At the LAK on r²SCAN geometries level, an O atom (bonded to 1 In, 1 Ga and 2 Zn; 3.31 Å from the defect) at an O vacancy holding one H (charge +1; as H on metal; the missing O was bonded to 1 In and 2 Ga; nearest metals In at 2.0 Å, Ga at 2.7 Å, Ga at 2.9 Å, Zn at 3.2 Å and Zn at 3.3 Å) in low-density a-InGaZnO4 (ρ = 4.75 g/cm³) (remark: such values missed their lab check; a learned potential made the glass; includes a lasting rearrangement of the glass) shows an oxygen-17 quadrupolar coupling C_Q of -2.11 MHz.